Simulation summary

Compound; Symmetry; Method; Computed E_gap [eV]
Li2AgLuCl6; P-31c; HSE06; 5.41
Cs2ScTlH6; Fm-3m; r²SCAN; 2.41
VPdIn; P63/mmc; PBE; 0.00
La2SCl2; R-3m; HSE06; 0.00
BaSr2WO6; F-43m; HSE06; 4.24
CrVS3; P-31c; r²SCAN; 0.08
LaTeF; P4/nmm; r2SCAN+rVV10; 1.02
CsAg2TaS4; I-42m; HSE06; 1.75
Mn2CrO6; P42/mnm; PBE; 0.00
EuPtBi; F-43m; HSE06; 0.00
LiSrVO4; P21; HSE06; 5.21
ordered Mg0.5Zn0.5SiP2; Pc; evGW0; 2.55